{"formula": "otherwise Cl-passivated Si(001)-(2 × 1) surface", "case": "reaction SbH3(g) → SbH2* + H* (dissociative adsorption) at the two atoms of one dimer (bare Si and bare Si), 2.36 nm² cell", "xc": "transition-state theory on r²SCAN+rVV10", "remark": "this method missed its lab check on barriers", "log10 of the rate constant of crossing the barrier in s⁻¹ (from the adsorbed state, 400 °C)": 9.9, "log10 of the rate constant of crossing the barrier in s⁻¹ (from the adsorbed state, 600 °C)": 10.6, "log10 of the rate constant of crossing the barrier in s⁻¹ (from the adsorbed state, 800 °C)": 11.0, "log10 of the rate constant of crossing the barrier in s⁻¹ (from the adsorbed state, 1000 °C)": 11.3}
{"formula": "P21/c HfO2 with 6.25% of the cations replaced by Y, charge-balanced by O vacancies at 1.56% site concentration", "case": "stress-free, one quasi-random Hf30Y2O63 cell", "xc": "r²SCAN+rVV10", "density [g/cm³]": 9.808, "effective polar phonon frequency [cm-1]": 342}